[optB88-vdW//r²SCAN+rVV10] clean Ru(0001), reaction RuCp2 → C10H9Ru* + H* (by C-H scission; RuCp2 = bis(cyclopentadienyl)ruthenium) at a full inhibitor layer of bis(dimethylamino)dimethylsilane (bound by SiMe2(NMe2)2 → SiC6H17N2* + ½ H2; 1.9 per nm²), supercell area of 1.57 nm² (remark: not checked against measurements; the inhibitors move aside, over an unknown barrier): reaction energy (from the separated reactants to the adsorbed products) = 0.17 eV
[r²SCAN+rVV10//rev-vdW-DF2] reaction MoCp2Cl2* + O* → MoCpCl2* + cyclo[CH(O)CHCHCHCH]* on Mo(110) (remark: this method puts whole depositions too far uphill): reaction energy (each species adsorbed separately) = -1.43 eV
[RPBE//rev-vdW-DF2] the reaction SiCl3F* → SiCl2F* + Cl* on Si-terminated C54-TiSi2(111) (remark: not checked against measurements): reaction energy (each species adsorbed separately) = -0.20 eV
[rev-vdW-DF2] N₂H₄* dissociation into NH₂NH* + H* on the Rh(111) surface at an acac coverage of 1.3 nm⁻², 1.57 nm² cell, acac: acetylacetonate (remark: not checked against measurements): reaction energy (each species adsorbed separately) = -0.22 eV
[ωB97M-V//r²SCAN+rVV10] non-crystalline HfO₂ with 6.7 surface OH groups per square nanometer, reaction MoO2Cl2 → MoO2Cl* + Cl*, supercell area of 1.19 nm² (remark: not checked against measurements; one patch of a glass that a learned potential made; other bonds change too): reaction energy (from the separated reactants to the adsorbed products) = -1.74 eV
[optB88-vdW//rev-vdW-DF2] the reaction C2H4* → CH2CH* + H* on Al-terminated γ-TiAl(110) (remark: not checked against measurements): reaction energy (each species adsorbed separately) = -0.74 eV
[RPBE//r²SCAN+rVV10] β-Si₃N₄(0001) surface without terminating groups, etch step *Si + *NH2 + HF(g) → *Si-F + NH3(g) (HF turning NH2 into NH3; once the site has reacted with 2 HF), in-plane cell area of 1.50 nm² (remark: not checked against measurements; other bonds change too; the surface is metastable, as it has a lower form): reaction energy (from the separated reactants to the separated products) = -0.61 eV
[rev-vdW-DF2 on r²SCAN+rVV10 geometries] organosilicate glass (SiCOH) with CH3/Si = 1 (Si₂₂C₂₂O₃₃H₆₆ model), reaction Si-O + HF → Si-F + H-O of one molecule with one Si-O bond, avg. over 3 typical bond sites (remark: the same calculation in r2SCAN+rVV10 missed its lab check on reaction energies; the glass is a bond-switching model): reaction energy (from the free gas and the empty glass, negative if favourable) = -0.31 eV
[optB88-vdW//r²SCAN+rVV10] non-crystalline SiO₂ with 4.1 surface OH groups per square nanometer, reaction O-[C3H9Si]* + HfI4 → O-HfI3* + [C3H9Si]I at a full inhibitor layer of (dimethylamino)trimethylsilane (bound by SiMe3(NMe2) + H* → SiC3H9* + C2H7N; 2.8 per nm²), less one molecule per cell,, supercell area of 1.45 nm² (remark: not checked against measurements; one patch of a glass that a learned potential made; the slab has a lower form): reaction energy (from the separated reactants to the adsorbed products) = -0.38 eV, reaction energy (from the separated reactants to the separated products) = -0.29 eV
[optB88-vdW//rev-vdW-DF2] elementary step SiHCl₃* + * → SiCl₃* + H* on Mo₃Si(110) with Si termination (remark: not checked against measurements): reaction energy (each species adsorbed separately) = -0.79 eV
[optB88-vdW//r²SCAN+rVV10] clean Co(0001), reaction CoCp2 → C10H9Co* + H* (by C-H scission; CoCp2 = bis(cyclopentadienyl)cobalt) at a full inhibitor layer of acetylacetone (enol) (bound by Hacac → C5H7O2* + ½ H2; 2.7 per nm²), supercell area of 1.47 nm² (remark: not checked against measurements; its electronic state is in doubt; the inhibitors move aside, over an unknown barrier): reaction energy (from the separated reactants to the adsorbed products) = 0.10 eV
[r²SCAN+rVV10//rev-vdW-DF2] reaction Ti(CH3CH(CH3)O)2(NH)* → Ti(CH3CH(CH3)O)2N* + H* on N/Ti-terminated TiN(100) (remark: this method puts whole depositions too far uphill): reaction energy (each species adsorbed separately) = 0.55 eV
[rev-vdW-DF2] dissociation of adsorbed Hf(NH₂)Cl into adsorbed Hf(NH₂) and Cl on the Hf/N-terminated HfN(100) surface (remark: this method puts whole depositions too far uphill; the program warned about an electronic state): reaction energy (each species adsorbed separately) = 1.04 eV
[rev-vdW-DF2] the reaction CH3* → CH2* + H* on Si-terminated NiSi2(111) (remark: not checked against measurements): reaction energy (each species adsorbed separately) = 1.03 eV
[r²SCAN+rVV10//rev-vdW-DF2] the reaction Ni(cyclo[C(CHCH3)CHCHCHCH])* → Ni* + cyclo[C(CHCH3)CHCHCHCH]* on Al/Ni-terminated NiAl(110) precovered with 2.1 I per nm², 0.94 nm² cell (remark: this method puts whole depositions too far uphill): reaction energy (each species adsorbed separately) = 0.69 eV
[r²SCAN+rVV10//rev-vdW-DF2] reaction Hdmap* → dmap* + H* on Al-terminated θ-CuAl2(001), Hdmap: 1-dimethylamino-2-propanol, dmap: 1-dimethylamino-2-propoxide (remark: not checked against measurements): reaction energy (each species adsorbed separately) = -1.42 eV
[r²SCAN+rVV10//rev-vdW-DF2] reaction CH₃CH(CH₃)NC* + O* → CH₃CH(CH₂)NC* + OH* on the Ni(111) surface (remark: not checked against measurements): reaction energy (each species adsorbed separately) = 0.38 eV
[RPBE//rev-vdW-DF2] elementary step NbCl₄* + * → NbCl₃* + Cl* on NbSi₂(101̄2) with Si termination (remark: this method puts whole depositions too far uphill; the surface itself rearranges): reaction energy (each species adsorbed separately) = -0.77 eV
[rev-vdW-DF2//r²SCAN+rVV10] bare rutile TiO2(110), etch step *OH + *OH → *O + H2O(g) (H2O forming from OH and a neighbouring OH; once the site has reacted with 2 HBr), 1.15 nm² cell (remark: not checked against measurements; sensitive to the slab's thickness; the initial surface may have a lower form): reaction energy (to the separated products) = 1.91 eV, reaction energy (to the adsorbed products, before desorption) = 0.42 eV
[optB88-vdW//rev-vdW-DF2] the reaction COH* → CO* + H* on Ru/Si-terminated CsCl-type RuSi(110) (remark: not checked against measurements): reaction energy (each species adsorbed separately) = -1.30 eV
[ωB97M-V//r²SCAN+rVV10 with a CCSD(T) cluster correction] dimer-reconstructed Si(100)-(2×1) surface with each dimer atom capped by one H, etch step (*O)2(*SiH)SiH + H(g) → (*O)2SiH2 + *SiH• (H• breaking the Si-Si dimer bond; O inserted in two of its back bonds), cell area 1.18 nm² (remark: not checked against measurements): reaction energy (from the separated reactants to the product) = -1.48 eV
[RPBE//r²SCAN+rVV10] (110)-oriented W with a (2×1) superstructure of O in threefold hollows (one O per two surface W atoms), reaction aniline → NHPh* + H* (by N-H scission, on the surface's metal atoms), supercell area of 1.13 nm² (remark: not checked against measurements): reaction energy (from the separated reactants to the adsorbed products) = 0.05 eV
[r²SCAN on r²SCAN+rVV10 geometries] glassy phosphosilicate network of composition Si₃₂P₄O₇₄ with 0.125 P atoms per Si, reaction Si-O + H2 → Si-H + H-O of one molecule with one Si-O bond, avg. over 3 typical bond sites (remark: the same calculation in r2SCAN+rVV10 missed its lab check on reaction energies; the glass is a bond-switching model): reaction energy (from the free gas and the empty glass, negative if favourable) = 1.42 eV
[r²SCAN+rVV10//rev-vdW-DF2] reaction IrH(PF₃)₄* + H* → Ir(PF₃)₄* + H₂* on the Ir(111) surface (remark: this method puts whole depositions too far uphill): reaction energy (each species adsorbed separately) = -0.71 eV